Simulation summary

C_Si near the 4H-SiC(11-20)/SiO2 interface, 4-coordinated site (all O) in amorphous SiO2, 4.8 Å away from interface 2 / TASK (remark: one site in one model; shallow levels aren't counted) / charge state stable throughout the bandgap of 4H-SiC: 0.00 e